Simulation summary

HfZr2Pd4As4 (No. 1), V_As× center (site 2 of 4), 33-atom supercell
functional: PBEsol
electronic DOS in a window of about ±0.4 eV centered on the Fermi energy: 0.369 states/eV per atom

Ru3RhPt2 (P3m1), (11-20) surface, 4.1 Å film
functional: HSE06
calculated Eg: 0.00 eV

Ba4Ca4Zn3Cd (No. 8)
functional: r2SCAN
average distance from Zn to its 2 nearest neighbors: 2.692 angstrom
average distance from Cd to its 2 nearest neighbors: 2.839 angstrom

(010)-oriented LiSeAsS surface (No. 8), 5.3 Å slab
functional: TASK
E_vac − E_VBM: 5.28 eV